Computed values

Compound, Space group, Theory, Result
Na5AsS4F2, Amm2, DFT (r2SCAN), D_calc 2.42 g cm⁻³; energy relative to the most stable decomposition products 38 meV per atom; atomisation energy per atom 3.38 eV/atom
tetragonal YbNi2B2C, I4/mmm, "phonons alone in r²SCAN, at 300 K", r2SCAN electron mean free path at 300 K 11.8 nm
monoclinic Ga4Al2O9, C2/m, DFT (r2SCAN), calculated band gap 3.6 eV
orthorhombic Sr(HF)2(HF2)F, Pcca, "the Bethe-Salpeter equation (on r²SCAN's bands, from G0W0's gap)", "calculated E_opt (lowest bright exciton, QP gap from G0W0) 10.90 eV"